Simulation summary

* bare Cu(111) slab, reaction Ta(NtBu)(NMe2)3 → Ta(NtBu)(NMe2)2* + NMe2* (Ta(NtBu)(NMe2)3 = (tert-butylimido)tris(dimethylamido)tantalum) at a full inhibitor layer of butanethiol (bound by BuSH → C4H9S* + ½ H2; 6.1 per nm²), less one molecule per cell,, A = 1.48 nm², P = 10 Pa: transition-state theory on optB88-vdW//r2SCAN+rVV10 (remark: not checked against measurements; a product has no bond to the surface, and might desorb; a surface atom is drawn up, over an unknown barrier; an inhibitor lifts off the surface, over an unknown barrier; an unconfirmed saddle; includes a rearrangement of the surface; the inhibitors move aside, over an unknown barrier; the product can fall back, so it assumes a further step that takes 1 s; with estimated vibrations) log₁₀ of the net reaction rate per surface site (s⁻¹) at 150 °C, side reactions ignored -24.5, log₁₀ of the net reaction rate per surface site (s⁻¹) at 250 °C, side reactions ignored -22.9, log₁₀ of the net reaction rate per surface site (s⁻¹) at 350 °C, side reactions ignored -21.8